Calculations on α-LiSiON with r2SCAN yield an elastic constant (C44) of 75.8 GPa, an elastic constant (C55) of 115 GPa and an elastic constant (C66) of 73.2 GPa.
With r2SCAN and HSE06, we obtain for GdBiO3 (space group Cm, no. 8) an elastic constant (C46) of 0.9 GPa.
With r2SCAN and HSE06, we obtain for Ag(O2)F (space group C2221, no. 20) an elastic constant (C11) of 28.2 GPa, an elastic constant (C12) of 22.9 GPa, an elastic constant (C13) of 17.0 GPa, an elastic constant (C22) of 57.8 GPa, an elastic constant (C23) of 18.2 GPa and an elastic constant (C33) of 27.7 GPa.
Calculations on InAl2As3 (space group Cc, no. 9) with r2SCAN+rVV10 and r2SCAN yield an elastic constant (C46) of -11.9 GPa.